| compound | case | theory | remark | initial-state O 1s core-level binding energy shift relative to the O average in the defect-free film [eV] | initial-state O 1s core-level shift (CLS) from the same atom's binding energy in the pristine structure [eV] |
|---|---|---|---|---|---|
| amorphous InGaZnO4 (a-InGaZnO4) | O atom (bonded to 1 In, 2 Ga and 1 Zn; 2.88 Å from the defect) at an O vacancy holding one H (charge +1; as H on metal; the missing O was bonded to 1 In, 1 Ga and 2 Zn; nearest metals Zn at 2.1 Å, Ga at 2.1 Å, In at 2.1 Å, Zn at 2.3 Å and Zn at 3.3 Å) | r2SCAN meta-GGA | not checked against measurements; a learned potential made the glass; without the cell's charged background, about 0.2 eV higher per unit of positive charge; with the core hole its sign may differ | 0.37 | -0.04 |